The point defect Pt_Ni in PdNi2 [Immm] (10% Pt doping) was studied in DFT (PBEsol), where its lattice constant a equals 2.620 Å, its lattice constant b equals 3.574 Å, its lattice constant c equals 7.842 Å, its mean distance from the doped site to its 12 nearest neighbours equals 2.614 Å and its change in volume per atom equals 2.841 %.
The point defect Ag_Zr in Co2ZrSi2 [I4/mmm] (on 1 of 5 sublattice sites) was studied in r2SCAN meta-GGA, where its lattice constant a equals 3.727 Å, its lattice constant c equals 9.595 Å, its mean distance from the doped site to its 16 nearest neighbours equals 2.964 Å and its change in volume per atom equals 0.370 %.
Within r2SCAN meta-GGA, Sr2Ir2InSi [P4mm] is found to have a lattice constant a of 4.349 Å and a lattice constant c of 7.722 Å.
Within r2SCAN meta-GGA, AgGeTaO5 [C2/c] is found to have a lattice constant a of 6.910 Å, a lattice constant b of 9.010 Å and a lattice constant c of 7.466 Å.
Within rVV10, the point defect Rh_Hf in CdI2-type hafnium(IV) telluride (on 1 of 9 sublattice sites) is found to have a lattice constant a of 3.986 Å, a lattice constant c of 6.738 Å, a mean distance from the doped site to its 6 nearest neighbours of 2.793 Å and a change in volume per atom of -1.540 %.
Within r2SCAN meta-GGA, the point defect In_Bi in Sr3Pd4Bi2Sb2 [P-3m1] (on 1 of 8 sublattice sites) is found to have a lattice constant a of 4.779 Å, a lattice constant c of 14.27 Å, a mean distance from the doped site to its 4 nearest neighbours of 2.870 Å and a change in volume per atom of -0.273 %.
Within r2SCAN meta-GGA, Ge substituting for Si in HfTa2WSi2 [Fmm2] (1 in 12) is found to have a lattice constant a of 5.076 Å, a lattice constant b of 8.756 Å, a lattice constant c of 8.735 Å, a mean distance from the doped site to its 10 nearest neighbours of 2.646 Å and a change in volume per atom of 0.386 %.
The point defect Mo_Nb in niobium(V) oxytriiodide [C2] (on 1 of 6 sublattice sites) was studied in r²SCAN+rVV10, where its lattice constant a equals 14.57 Å, its lattice constant b equals 3.915 Å, its lattice constant c equals 12.60 Å, its mean distance from the doped site to its 2 nearest neighbours equals 1.923 Å and its change in volume per atom equals -0.481 %.
Within r2SCAN meta-GGA, La7Ir2Te2 [Imm2] is found to have a lattice constant a of 4.123 Å, a lattice constant b of 16.72 Å and a lattice constant c of 10.04 Å.
Within r2SCAN meta-GGA, Hf3Cu4Si4 [C2/m] is found to have a lattice constant a of 7.435 Å, a lattice constant b of 12.94 Å and a lattice constant c of 3.895 Å.
The point defect Sb_Si in high-pressure clinoenstatite (magnesium metasilicate) (12.5% Sb doping) was studied in r2SCAN meta-GGA, where its lattice constant a equals 9.466 Å, its lattice constant b equals 8.878 Å, its lattice constant c equals 5.158 Å, its mean distance from the doped site to its 4 nearest neighbours equals 1.980 Å and its change in volume per atom equals 4.261 %.
The point defect Te_Ca in calcium pyroniobate [Fd-3m] (on 1 of 8 sublattice sites) was studied in HSE06 hybrid DFT, where its lattice constant a equals 10.45 Å, its mean distance from the doped site to its 2 nearest neighbours equals 2.151 Å and its change in volume per atom equals 1.039 %.
Within r2SCAN meta-GGA, In3Ga3As4Sb2 [Pm] is found to have a lattice constant a of 7.413 Å, a lattice constant b of 4.264 Å and a lattice constant c of 10.50 Å.
Within r2SCAN meta-GGA, Mg2Y3In [P4/mmm] is found to have a lattice constant a of 3.812 Å, a lattice constant c of 11.24 Å, a density of 4.373 g/cm³, a mean distance to the nearest neighbour of 3.271 Å and a shortest distance between two atoms of 3.266 Å.
Within r2SCAN meta-GGA, the point defect Ga_In (site 1 of 7) in In7P4As3 [R3m] (on 1 of 21 sublattice sites) is found to have a lattice constant a of 4.221 Å, a lattice constant c of 72.39 Å, a mean distance from the doped site to its 4 nearest neighbours of 2.449 Å and a change in volume per atom of -1.072 %.
Within r2SCAN meta-GGA, Pt substituting for Ni (next to 8 Ni and 4 Si) in VNi6Si [P4/mmm] (16.7% Pt) is found to have a lattice constant a of 3.566 Å, a lattice constant c of 7.163 Å, a mean distance from the doped site to its 12 nearest neighbours of 2.571 Å and a change in volume per atom of 7.048 %.